Calculated properties

## RuCl(CO)$_{3}$* dissociation to RuCl(CO)$_{2}$* + CO* over the Ru/Si-terminated CsCl-type RuSi(110) slab
rev-vdW-DF2 results
remark: this method missed its lab check; the saddle has no imaginary mode on a rigid slab
activation energy (E$_{a}$) relative to the adsorbed reactant state: 0.22 eV

## m-HfO$_{2}$, F$_{i}$–H$_{i}$ pair, charge -1, spin 1/2, about C1 symmetry, nucleus: O with 4 Hf at 2.14 to 2.27 Å, 2.15 Å from the atom with the most spin
r2SCAN on HSE06 geometries results
remark: this charge is never the stable one
oxygen-17 quadrupole coupling constant (QCC): 0.30 MHz
site spin magnetisation (Voronoi-cell integration): 0.076 electrons

## clean RuAl(110), Cl atom (in Cl3Nb; bonded to Nb; Cl-Nb 2.31 Å) of reacted NbCl5 (split into Cl3Nb (on Al and Ru) and 2 × Cl (on Al and Ru)), coverage 1.00 per nm²
RPBE ΔSCF on r2SCAN+rVV10 geometries results
remark: not checked against measurements; other products may be lower
chemical shift ΔE$_{b}$ of the Cl 2p3/2 photoelectron line against its mean position for the different Nb-bonded Cl atoms in NbCl$_{5}$ vapour, on adding the substrate's work function before adsorption: -2.79 eV

## O-site N dopant in amorphous InGaZnO (In/Ga/Zn = 3/1/1), at an O site originally bonded to Ga at 1.83 Å, In at 2.07 Å, In at 2.20 Å
DD-PBE0 results
remark: a learned potential made the glass; not checked against measurements, and a related check on crystals missed; a single hole may be bound too weakly; one site in one model
defect correlation energy U_eff: 0.52 eV

## phosphorus–zirconium neutral-atom pair in isolation, lowest electronic state found, relative to the separate atoms
scalar-relativistic CCSD(T) results
remark: not checked against measurements
pair potential V(r) at r = 0.6 Å: 658.8 eV
pair potential V(r) at r = 0.7 Å: 407.3 eV
pair potential V(r) at r = 0.8 Å: 266.5 eV
pair potential V(r) at r = 0.9 Å: 175.5 eV
pair potential V(r) at r = 1 Å: 114.4 eV
pair potential V(r) at r = 1.1 Å: 73.28 eV

## amorphous oxide of Ga and Zn in the atomic ratio 5:1, Ga atom (bonded to 5 O; 3.99 Å from the defect) at an O vacancy holding one H (charge +1; as H on metal; the missing O was bonded to 3 Ga; nearest metals Ga at 1.8 Å, Ga at 2.0 Å, Ga at 2.0 Å, Zn at 3.2 Å and Ga at 3.4 Å)
HSE06 on r2SCAN geometries results
remark: such values missed their lab check; a learned potential made the glass; includes a lasting rearrangement of the glass
gallium-71 quadrupolar coupling C_Q: 20.0 MHz

## gas-phase reaction BCl2(NHEt) → BCl2 + NHEt
a collision-limit estimate on PBE0-D3(BJ) results
remark: not checked against measurements
upper limit of log10 k∞ (k∞ in s⁻¹) at 200 °C: -39.3
upper limit of log10 k∞ (k∞ in s⁻¹) at 300 °C: -29.0
upper limit of log10 k∞ (k∞ in s⁻¹) at 400 °C: -21.8

## T-phase (P42/nmc) ZrO$_{2}$ (100) film with 8 layers of metal ions and vacuum on both sides, indexed on a 3.6 × 3.6 × 5.2 Å cell, in-plane lattice relaxed, with areas as cut, bare
PBEsol on r2SCAN+rVV10 geometries results
remark: not checked against measurements
energy of the uncleaved crystal above the bulk monoclinic phase (space group P21/c): 78.7 meV per cation

## α-cristobalite SiO$_{2}$(101) surface with 4.9 single silanol groups per nm², O atom (in Cl4HOSi2; bonded to H and Si; accepting an H bond from O, donating an H bond to O) of the adsorbed product of the step O-Si(SiCl3)Cl2* + H2O → O-Si(SiCl3)Cl(OH)* + HCl (earlier: Si2Cl6 binds at O-H and loses Cl as HCl; SiCl3 = trichlorosilyl), coverage 0.61 per nm²
r2SCAN on r2SCAN+rVV10 geometries results
remark: the product may have lower forms
atoms-in-molecules (AIM) charge on O in the ground state: -1.51 e
q$_{Bader}$(O) with the core hole (hole charge included): -1.06 e
core-hole-induced increase in the adsorbate's Bader electron count (overestimates CT): 0.14

## pristine W(110), inhibitor layer of 3-hexyne (bound by hexyne → C6H9* + ½ H2), 1.48 nm² cell
optB88-vdW//r2SCAN+rVV10 results
remark: r2SCAN+rVV10 missed its lab check on layers' densities and losses
incremental reaction energy per molecule from 0 to 0.7 molecules per nm²: -3.58 eV
incremental reaction energy per molecule from 0.7 to 1.3 molecules per nm²: -3.69 eV
incremental reaction energy per molecule from 1.3 to 2 molecules per nm²: -3.53 eV
incremental reaction energy per molecule from 2 to 2.7 molecules per nm²: -3.59 eV
incremental reaction energy per molecule from 2.7 to 3.4 molecules per nm²: -2.22 eV
incremental reaction energy per molecule from 3.4 to 4 molecules per nm²: 0.01 eV

## TiN(111), with a full layer of O in the places of the next N, and H on one O in three, reaction O-H* + WF6 → O-WF5* + HF, 0.93 nm² cell, gas at 10 Pa
transition-state theory on rev-vdW-DF2//r2SCAN+rVV10 results
remark: this method missed its lab check on sticking probabilities; crowded by its periodic images; the adsorbed molecule is an ion
Arrhenius activation energy E$_{a}$ with the adsorbed state as initial state, T = 250 °C: 0.77 eV
base-10 logarithm of the unimolecular rate constant from the adsorbed state in s⁻¹ at 250 °C: 4.2

## H-terminated Si(100)-(2×1), one H per surface dimer atom, trimethoxy(propyl)silane adsorbed, 1.18 nm² cell
r2SCAN+rVV10 results
μ$_{cell}$(after adsorption) − μ$_{cell}$(before adsorption), positive for the positive end outward: 0.25 e Å
ZPVE contribution to the adsorption energy: 0.01 eV
harmonic adsorption entropy at 250 °C and 1 bar: -190 J/(mol K)

## AsGa (#216), Te substituting for As at an extrinsic stacking fault (ESF) on (111), charge +1, relative to its site in the bulk on the polar fault's lower-energy side
r2SCAN (VASP) results
remark: not checked against measurements; uncertain by about 0.005 eV from the potential step across the fault
E$_{seg}$ (cubic stacking, 1.2 Å from the fault midplane toward the cation face): -0.015 eV
site energy at 2.0 Å from the fault center toward the anion face (hexagonal stacking): -0.035 eV
site energy at 4.5 Å from the fault center toward the cation face (hexagonal stacking): -0.035 eV
site energy at 5.3 Å from the fault center toward the anion face (cubic stacking): -0.012 eV
site energy at 8.6 Å from the fault center toward the anion face (cubic stacking): 0.003 eV

## θ-Al$_{2}$O$_{3}$, V$_{Al}$–H$_{i}$ pair, in its lowest form at each charge
r2SCAN results
remark: the supercell may bias an open shell's anisotropy; not checked against measurements
lowest principal elastic dipole moment at charge 0 (positive sign: defect expands the lattice): -10.3 eV
intermediate principal elastic dipole component, charge 0 (sign convention: positive = expansive): -0.3 eV
elastic dipole tensor, max. principal value (q = 0, > 0 for expansion): 5.2 eV

## AlN in the flat-layer P6_3/mmc-type hexagonal structure (planarity imposed), 4.17% of cation sites occupied by B, clamped to the wurtzite phase's (0001) plane at -3% biaxial strain, one quasi-random Al46B2N48 cell
r2SCAN+rVV10 results
remark: not checked against measurements
total energy relative to the wurtzite-structure film: 657.4 meV per formula unit

## carbon–magnesium neutral-atom pair in isolation, lowest electronic state found, positive if the Mg end is positive
scalar-relativistic r2SCAN results
dipole at 0.07 Å internuclear separation: -0.66 D
dipole at 0.1 Å internuclear separation: -1.05 D
dipole at 0.125 Å internuclear separation: -1.30 D
dipole at 0.15 Å internuclear separation: -1.48 D
dipole at 0.2 Å internuclear separation: -1.54 D
dipole at 0.25 Å internuclear separation: -2.75 D

## (2×2)-O_fcc/Ir(111) at θ_O = 0.25, P atom (in Cl2P; bonded to 2 Cl, and to O and Ir of the surface) of reacted PCl3 (split into Cl2P (on Ir and O) and Cl (on Ir)), coverage 0.98 per nm²
RPBE ΔSCF on r2SCAN+rVV10 geometries results
remark: not checked against measurements; other products may be lower
P 2p3/2 chemical shift from phosphorus bonded to 3 Cl in the free PCl$_{3}$ molecule, vacuum-referenced by adding the adsorbate-free surface's work function: -2.36 eV

## Ca-doped monoclinic Hf$_{0.5}$Zr$_{0.5}$O$_{2}$ (P21/c) with Ca on 3.12% of cation sites and charge-compensating vacancies on 1.56% of O sites, clamped to the polar phase's (111) plane at +3% biaxial strain, in its own lowest orientation, one quasi-random Zr16Hf15CaO63 cell
PBEsol results
remark: not checked against measurements
tr(ε^S)/3 (static, relative): 20.7
static permittivity normal to the film at fixed strain, with its long axis at about 55° to the film's normal, its twofold axis at about 55° to the film's normal and the normal within its obtuse angle: 21.1
mean high-frequency relative permittivity: 5.20
smallest principal component of the clamped static dielectric tensor: 16.8
intermediate principal clamped static permittivity ε^S: 21.8
largest principal static ε$_{r}$ at constant strain: 23.3

## amorphous In-Zn oxide (In:Zn = 1:3), O atom (bonded to 1 In and 3 Zn; 3.03 Å from the defect) at interstitial H (charge -1; as a hydroxyl; nearest metals Zn at 2.4 Å, Zn at 2.5 Å, Zn at 2.6 Å, Zn at 2.6 Å and Zn at 2.7 Å)
HSE06 on r2SCAN geometries results
remark: such values missed their lab check; a learned potential made the glass; it may ionize in a larger cell; metals trap two of the electrons, and in HSE06 such forms are almost never as stable as charge +1; the sign means little, as η is near 1
nuclear quadrupole coupling constant C_Q of ¹⁷O: -1.91 MHz

## the reaction Ta(NH3)F* → Ta(NH3)* + F* on N-terminated ε-TaN(10-11)
harmonic transition-state theory on optB88-vdW//rev-vdW-DF2 results
remark: the same calculation in rev-vdW-DF2 missed its lab check on barriers
log10(k$_{f}$/s⁻¹) at 200 °C: 1.8
log10(k$_{f}$/s⁻¹) at 300 °C: 3.7
log10(k$_{f}$/s⁻¹) at 400 °C: 5.0
lg(k$_{rev}$/s⁻¹) at 300 °C, site-normalised, unit coverages: 5.4

## a-InGaZnO$_{4}$ (low density, 5.24 g/cc), H atom (neighbours Ga at 1.70 Å (which has 3 O), Ga at 1.78 Å (3 O); nearest O at 2.74 and 2.77 Å) at an O vacancy holding one H (charge +1; as H on metal; the missing O was bonded to 2 Ga and 2 Zn; nearest metals Ga at 1.8 Å, Ga at 1.9 Å, Zn at 2.6 Å, Zn at 3.3 Å and Zn at 3.6 Å)
r2SCAN results
remark: such values missed their lab check, which had only other elements; a learned potential made the glass
nuclear quadrupole coupling constant C_Q of ²H: 0.074 MHz
η (EFG): 0.16

## 4H-SiC (P63mc), Cl on C's site next to a vacancy of Si, 4H polytype, charge +2, spin 3/2, on the hexagonal site of Si and the quasi-cubic site of C, about Cs symmetry, nucleus: Cl with 3 Si at 2.29 to 2.34 Å, part of the defect, 3.04 Å from the atom with the most spin
DD-PBE0 on HSE06 geometries results
remark: a state with opposed spins is lower; the ground state is unsure; the isotropic part lacks core polarization
isotropic part of the ³⁵Cl hyperfine interaction: 17.7 MHz
axial part b of the chlorine-35 hyperfine interaction (where A∥ = a + 2b): 2.05 MHz

## TaC (Fm-3m), H trapped at a vacancy of Ta, H next to 1 C
r2SCAN results
remark: rough, from a coarse k-mesh
relaxation volume ΔV$_{rel}$: -1.1 Å³

## clean NiAl(110), C atom (bonded to 3 H and C) of intact adsorbed EtOH, coverage 1.08 per nm²
PBEsol ΔSCF on r2SCAN+rVV10 geometries results
remark: not checked against measurements; the hole is probably overscreened in this small cell
core-level C 1s binding-energy shift (relative to C bonded to 3 H and C in gaseous EtOH, after adding the adsorbate-free surface's work function): -0.42 eV